Calculated properties

crystal & space group & case & method & N-Si bond distance at the defect site [Å] \\
\hline
HfSiO4 & I41/amd & N on O's site, charge 0, Cs symmetry & RPBE at r2SCAN's lattice & 1.703 \\